Computed values

compound	symmetry	system	theory	remark	result
single Mn atom on free-standing monolayer 1H-WS2 with one S of the top layer substituted by O	-	adsorption from the upper side, relaxed	r²SCAN+rVV10	this method missed its lab check	height above the sheet's mid-plane 2.94 Å
gas-phase reaction GaCl2(OMe) → GaCl2 + OMe	-	-	a collision-limit estimate on ωB97M(2)//PBE0-D3(BJ)	not checked against measurements	log10 of an upper bound on the high-pressure rate constant in s⁻¹ (200 °C) -21.4; log10 of an upper bound on the high-pressure rate constant in s⁻¹ (300 °C) -14.5; log10 of an upper bound on the high-pressure rate constant in s⁻¹ (400 °C) -9.6
zinc-blende SiGe	F-43m	Pd on Si's site, an ordered alloy, net spin 1 μB at charge +1 and 0 μB at charge 0	DD-r²SCAN	the same atoms are lower as another defect; the spin is unsure	transition level above valence band (+1/0) 0.25 eV; transition level below conduction band (+1/0) 0.85 eV
C2(ads) → 2 C(ads) on NiAl(110) (Al/Ni termination)	-	-	rev-vdW-DF2	this method missed its lab check; a much lower path may exist	activation barrier from the adsorbed reactant 1.94 eV
the aqueous cleavage of the Si-O bond of Si(OSi(OH)3)(OH)2-OSi(OH)3 (a cluster model of SiO2) by water	-	3 further explicit waters, in pure water, associative path	PBE0-D3(BJ)/SMD//B3LYP-D4	this method missed its lab check; in ωB97M-V/SMD it lies below a neighboring minimum, so is no barrier from that side	Gibbs energy of the first transition state relative to the separated reactants (Si-O forms and 2 H transfers, 25 °C) 65.4 kJ/mol; Gibbs energy of the second transition state relative to the separated reactants (H transfer, 25 °C) 69.9 kJ/mol
gas-phase reaction InF3(SMe2) → InF3 + Me2S	-	-	a collision-limit estimate on ωB97M(2)//PBE0-D3(BJ)	not checked against measurements	log10 of an upper bound on the high-pressure rate constant in s⁻¹ (200 °C) 3.4; log10 of an upper bound on the high-pressure rate constant in s⁻¹ (300 °C) 5.8; log10 of an upper bound on the high-pressure rate constant in s⁻¹ (400 °C) 7.5
the reaction IrH(PF3)4(g) + 1/2 N2H4(g) → Ir(s) + 4 PF3(g) + NH3(g)	-	-	optB88-vdW//rev-vdW-DF2	this method missed its lab check, putting depositions too far uphill	electronic reaction energy 1.04 eV; reaction free energy with each gas at 1 bar (200 °C) -1.83 eV; reaction free energy with each gas at 1 bar (300 °C) -2.38 eV; reaction free energy with each gas at 1 bar (400 °C) -2.92 eV
180° DW on (31-40) in wurtzite-type CdS	-	IDB* wall with one kink per 3.5 unit cells, moving by kink propagation	GGA-PBEsol	not checked against measurements	wall energy 115.2 mJ/m²; barrier for the whole wall to move one step 48.9 mJ/m²; change in polarization across the wall 106.8 μC/cm²